Crystal	System	Theory	Remark	Result
TiNi2Ga/InAlP2(001) contact	-	DFT-r2SCAN	-	interfacial energy per unit area (γ_int) 0.22 J/m2
Dy2O3(110) [Ia-3]/NaN3(01-12) [R-3m] heterojunction	-	r²SCAN+rVV10 with HSE06 band edges	4f levels left out	valence band step from NaN3 to Dy2O3 0.05 eV; conduction band step from NaN3 to Dy2O3 0.31 eV
Pt(111) [Fm-3m]/CdS(0001)A [P6_3mc] junction	-	r²SCAN+rVV10	-	closest atomic contact across the interface 2.23 Å; interfacial dipole energy 0.14 eV
In0.8125Ga0.1875As/AlSb on AlSb(110)	-	HSE06 + spin-orbit coupling	a layer has next to no gap	conduction band step from In0.8125Ga0.1875As to AlSb 1.608 eV; valence band step from AlSb to In0.8125Ga0.1875As -0.086 eV; computed band gap Eg of In0.8125Ga0.1875As 0.022 eV; computed band gap Eg of AlSb 1.543 eV
CdSnAs2(110) [I-42d]/RbO(001) [Immm] heterojunction	-	r²SCAN+rVV10 with HSE06 band edges	-	valence band step from RbO to CdSnAs2 0.24 eV; conduction band step from RbO to CdSnAs2 -3.06 eV
Pa-3 SrN2O6(111) on R-3 La4Ti3O12(01-12)	-	r²SCAN+rVV10	-	ideal work of separation 0.39 J/m2; closest atomic contact across the interface 2.47 Å; interfacial dipole energy 1.63 eV
VCoSi/GaP(100) contact	-	DFT-r2SCAN	-	interfacial energy per unit area (γ_int) 1.33 J/m2
H interstitial at the NiSi(212)/Si(001) interface	sheet concentration of 1.69×10¹⁴ atoms/cm²	DFT-HSE06	a nearly equal site gives another shift; an idealized interface; the same calculation in r2SCAN failed its lab check	n-type Schottky barrier height 0.80 eV; SBH for holes 0.35 eV